formula & symmetry & system & theory & remark & result \\
\hline
bare (100)-oriented TiN surface & - & ordered monolayer of the carboxylic acid C12H24O3 (R-COOH → RCOO* + ½ H2, R = 11-hydroxyundecyl), 4.48 molecules per nm², 2 per cell & BEEF-vdW on rev-vdW-DF2 geometries & not checked against measurements & reaction energy per molecule relative to the uncoated surface and gas-phase molecules (negative = favorable) -2.92 eV; bare-substrate work function 3.14 eV \\
bare InAs(110) & - & F atom (in F5W; bonded to W; F-W 1.89 Å) of the adsorbed product of the step WF6 → WF5* + F*, coverage 0.64 per nm² & r2SCAN on r2SCAN+rVV10 geometries & the product may have lower forms; less sure, as electrons probably drifted into a level that the hole pulls down & QTAIM charge of F in the presence of the core hole, including the hole's charge 0.04 e; change in adsorbate Bader electron population from the ground state to the core-hole state (overestimates electron transfer) 0.66 \\
Rh_5/SiO$_2$(101) (α-cristobalite, 2.4 OSiMe3 nm⁻², 2.4 OH nm⁻²) & - & lowest flat-lying form & r2SCAN+rVV10 & may include a change of the surface itself; an atom lies within the surface; the flat form isn't level & minimum Rh-Rh interatomic distance in the cluster 2.29 Å; min. distance to a surface hydrogen atom 1.87 Å; net Bader charge of the cluster 0.07 e; Hirshfeld net spin population N↑ − N↓ of the cluster 1.0 Bohr magnetons; adhesion energy from a single-point free-cluster reference at the supported geometry (positive if bound) 3.36 eV \\
V$_2$N & P$\bar{3}$1m, #162 & vacancy-mediated migration of Li, on V's site, paired with a vacancy of V & DFT (r2SCAN) & not checked against measurements; a structure wasn't relaxed in its final electronic state & solute–vacancy binding energy (positive = attractive) 0.49 eV \\